| Crystal | Case | Functional | Remark | Result |
|---|---|---|---|---|
| Si–N bond cleavage in the silicon nitride cluster model Si(NH2)(OH)2-NH2 by HF with HCl in aqueous solution | extra explicit H2O: 3, etchant: 1 mol/L, preassociated, mechanism: associative | ωB97M-V/SMD//B3LYP-D4 | this method missed its lab check | Gibbs energy of the third intermediate relative to the separated reactants (adduct, 25 °C) -117.7 kJ/mol; Gibbs energy of the fourth transition state relative to the separated reactants (Si-N breaks, 25 °C) -76.8 kJ/mol; Gibbs energy of the product complex relative to the separated reactants (25 °C) -156.4 kJ/mol |
| aqueous cleavage of the Si-Si bond of SiH2(NH2)-SiH3 (a cluster model of silicon-rich nitride) by F⁻ | 3 extra explicit H2O, [etchant] = 1 M, associative pathway | r²SCAN-D4/SMD//B3LYP-D4 | this method missed its lab check | Gibbs energy of the third intermediate relative to the separated reactants (adduct, 25 °C) 18.6 kJ/mol; Gibbs energy of the fourth transition state relative to the separated reactants (Si-Si breaks, 25 °C) 43.4 kJ/mol; Gibbs energy of the fourth intermediate relative to the separated reactants (with the bond broken and a new group on the center, 25 °C) 1.7 kJ/mol; Gibbs energy of the fifth transition state relative to the separated reactants (H transfer, 25 °C) -1.0 kJ/mol; Gibbs energy of the product complex relative to the separated reactants (25 °C) -78.8 kJ/mol |
| aqueous cleavage of the Si-O bond of SiF-O at a corner of the prism Si6O9, on the edge between its two triangles, whose other corners bear H (a cluster model of SiO2) by water | associative mechanism, in pure water, 3 extra water molecules treated explicitly | LC-ωPBE-D3(BJ)/SMD//B3LYP-D4 | this method missed its lab check | Gibbs energy of the third intermediate relative to the separated reactants (adduct, 25 °C) 56.9 kJ/mol; Gibbs energy of the fourth transition state relative to the separated reactants (Si-O breaks, 25 °C) 59.8 kJ/mol; Gibbs energy of the product complex relative to the separated reactants (25 °C) 12.2 kJ/mol |
| the aqueous cleavage of the Sn-O bond of Sn(OH)3-OSn(OH)3 (a cluster model of SnO2) by H3PO4 | no further explicit waters, etchant at 1 mol/L, a path on which the metal first binds the new group | LC-ωPBE-D3(BJ)/SMD//B3LYP-D4 | this method missed its lab check; includes the metal's uptake of water; the metal may hold too few waters; forms with a further bridge, which can be much lower, were left out | Gibbs energy of the third intermediate relative to the separated reactants (with the bond whole and a new group other than water on the metal, 25 °C) -33.8 kJ/mol; Gibbs energy of the product complex relative to the separated reactants (25 °C) -17.4 kJ/mol |
| the aqueous cleavage of the Ge-N bond of Ge(OH)3-NHGeH3 (a cluster model of germanium oxynitride) by H2O2 (keeping its O-O bond) | 3 further explicit waters, etchant at 1 mol/L, associative path | PBE0-D3(BJ)/SMD//B3LYP-D4 | this method missed its lab check | Gibbs energy of the third intermediate relative to the separated reactants (adduct, 25 °C) -2.4 kJ/mol; Gibbs energy of the fourth transition state relative to the separated reactants (Ge-N breaks, 25 °C) 34.0 kJ/mol; Gibbs energy of the product complex relative to the separated reactants (25 °C) -0.2 kJ/mol |
| reaction of the F⁻ anion with the silicon nitride model compound SiF3-NHSi(OH)3 to break the Si–N bond under aqueous conditions | 3 extra explicit H2O, [etchant] = 1 M, associative pathway | ωB97M-V/C-PCM//B3LYP-D4 | this method missed its lab check | Gibbs energy of the third intermediate relative to the separated reactants (adduct, 25 °C) -65.6 kJ/mol; Gibbs energy of the fourth transition state relative to the separated reactants (Si-N breaks, 25 °C) -52.3 kJ/mol; Gibbs energy of the product complex relative to the separated reactants (25 °C) -68.1 kJ/mol |
| H3PO4-induced Ti–O bond scission in Ti(OH)3-OSi(OH)3 (a cluster representing titanium silicate) in water | 3 extra explicit H2O, [etchant] = 1 M, incoming ligand coordinates to the metal first | ωB97M-V/SMD//B3LYP-D4 | this method missed its lab check; includes the metal's uptake of water; the metal may hold too few waters; forms with a further bridge, which can be much lower, were left out | Gibbs energy of the third intermediate relative to the separated reactants (with the bond whole and a new group other than water on the metal, 25 °C) -8.2 kJ/mol; Gibbs energy of the fourth transition state relative to the separated reactants (Ti-O breaks, 25 °C) 5.2 kJ/mol; Gibbs energy of the product complex relative to the separated reactants (25 °C) -20.6 kJ/mol |
| H2PO4⁻-mediated Si–N bond breaking in the Si(NH2)2(OH)-N(SiH3)2 cluster model of silicon nitride in water | 3 extra explicit H2O, [etchant] = 1 M, associative pathway | LC-ωPBE-D3(BJ)/SMD//B3LYP-D4 | this method missed its lab check | Gibbs energy of the third intermediate relative to the separated reactants (adduct, 25 °C) 4.4 kJ/mol; Gibbs energy of the fourth transition state relative to the separated reactants (Si-N breaks, 25 °C) 8.3 kJ/mol; Gibbs energy of the product complex relative to the separated reactants (25 °C) -15.1 kJ/mol |